DFT results

* ZnTe, iridium-for-zinc substitution, 1 in 16: r2SCAN+rVV10 ΔE_sub 3.00 eV
* V3Mo (space group Fm-3m), Nb substituting for Mo, 1 in 8: PET-OMAD-S (machine-learned potential) ΔE_sub 0.49 eV
* Hf3Ti7Ga3Sb3 (space group P-62m), As substituting for Sb, 1 in 6: hybrid DFT (HSE06) ΔE_sub -1.11 eV
* RbZnInAs2 (space group C2/m), cadmium-for-zinc substitution, 1 in 6: DFT (LDA) (remark: doubtful: it includes the strain energy of another functional's geometry) ΔE_sub 0.08 eV
* K2BC3N3 (space group Fdd2), phosphorus-for-nitrogen substitution (5-fold site), 1 in 12: r2SCAN+D3(BJ)-ATM ΔE_sub 2.14 eV
* La3CuSiSe7 (space group P63), bromine-for-selenium substitution (site 2 of 3), 1 in 14: AM05 (remark: doubtful: it includes the strain energy of another functional's geometry) ΔE_sub 0.97 eV
* CoPdCuSn (space group P3m1), nickel-for-cobalt substitution, 1 in 9: DFT (PBEsol) ΔE_sub -0.68 eV
* AgZnBi (space group C2/m), Sb substituting for Zn, 1 in 8: DFT (PBEsol) ΔE_sub 0.64 eV
* CdHg3Zn4Te8 (space group Pmm2), indium-for-mercury substitution (site 2 of 2), 1 in 6: DFT (LDA) ΔE_sub 0.32 eV
* Au12Ge (space group Im-3), gallium-for-gold substitution, 1 in 24: DFT (r2SCAN) (remark: doubtful) ΔE_sub -0.60 eV
* La2IrGe3 (space group P6/mmm), barium-for-lanthanum substitution (next to 12 Ge), 1 in 8: DFT (r2SCAN) ΔE_sub 1.11 eV
* BaIrO3 (space group C2/c), lanthanum-for-barium substitution (10-fold site), 1 in 6: DFT (r2SCAN) (remark: doubtful) ΔE_sub -1.83 eV
* Pt2AgSe4 (space group P2/m), phosphorus-for-selenium substitution (next to 1 Ag and 3 Pt), 1 in 16: DFT (PBEsol) ΔE_sub 0.34 eV
* Sc12TiIn3 (space group P4/mmm), magnesium-for-indium substitution (site 1 of 2), 1 in 6: DFT (r2SCAN) ΔE_sub 1.44 eV
* α-Ti, zinc at a substitutional site, 1 in 36: DFT (LDA) (remark: doubtful: it includes the strain energy of another functional's geometry) ΔE_sub -0.45 eV
* Ga3AlPSb3 (space group Amm2), Si substituting for Sb (next to 4 Ga), 1 in 12: SevenNet-l3i5 (machine-learned potential) ΔE_sub 0.35 eV
* Sn3Si4C3 (space group P1), phosphorus-for-carbon substitution (site 3 of 3), 1 in 9: hybrid DFT (HSE06) (remark: doubtful: it includes the strain energy of another functional's geometry) ΔE_sub -0.97 eV
* Ga2Se2Te (space group I41md), Ag substituting for Ga, 1 in 12: PET-OMat-S (machine-learned potential) ΔE_sub 2.13 eV
* Y2ScAlN4 (space group C2/m), lanthanum-for-yttrium substitution, 1 in 8: hybrid DFT (HSE06) (remark: doubtful: the cells may differ in a second way, such as a distortion that only some of them made, so their differences needn't come from the stated change) ΔE_sub 1.73 eV
* SnGe5Te6 (space group Pm), carbon-for-germanium substitution (site 3 of 3), 1 in 10: hybrid DFT (HSE06) (remark: doubtful: it includes the strain energy of another functional's geometry) ΔE_sub 4.47 eV
* SeS2 (space group P1), Ga substituting for Se (site 1 of 2), 1 in 12: rVV10 ΔE_sub 0.02 eV
* Sn2GeSi (space group I212121), P substituting for Sn (next to 2 Ge and 2 Sn), 1 in 16: DFT (PBEsol) (remark: doubtful) ΔE_sub 0.41 eV
* tetragonal Cu3AsS4, bismuth-for-arsenic substitution, 1 in 4: hybrid DFT (HSE06) (remark: doubtful: it includes the strain energy of another functional's geometry) ΔE_sub 1.00 eV
* Ag2In2GeO6 (space group C2/m), F substituting for O (4-fold site), 1 in 18: DFT (r2SCAN) ΔE_sub -0.36 eV
* Heusler Co2MnGa, tungsten-for-manganese substitution, 1 in 8: DFT (PBEsol) ΔE_sub 0.17 eV
* LaRhGa5 (space group P4/mmm), Zn substituting for Ga (12-fold site), 1 in 20: optB88-vdW (remark: doubtful: it includes the strain energy of another functional's geometry) ΔE_sub 0.25 eV
* kesterite Cu2ZnSnSe4 (space group I-4), tellurium-for-copper substitution (site 1 of 2), 1 in 8: DFT (LDA) (remark: doubtful: it includes the strain energy of another functional's geometry) ΔE_sub 2.17 eV
* TaNb5As2P4 (space group P1), zirconium-for-tantalum substitution, 1 in 4: hybrid DFT (HSE06) ΔE_sub -0.54 eV
* Ba3SrNb2O9 (space group P-3m1), yttrium-for-barium substitution (12-fold site), 1 in 9: hybrid DFT (HSE06) (remark: doubtful: it includes the strain energy of another functional's geometry) ΔE_sub 1.51 eV
* NaInSb (space group P1), tellurium-for-antimony substitution (8-fold site), 1 in 12: DFT (LDA) (remark: doubtful: it includes the strain energy of another functional's geometry) ΔE_sub -0.36 eV
* Cu2ZnSnS4 (space group I-4), Bi substituting for Cu (site 1 of 2), 1 in 10: BEEF-vdW ΔE_sub 2.35 eV
* Hf6ZrCN6 (space group Cm), S substituting for N (site 2 of 6), 1 in 18: SCAN+rVV10 (remark: doubtful: it includes the strain energy of another functional's geometry) ΔE_sub 2.79 eV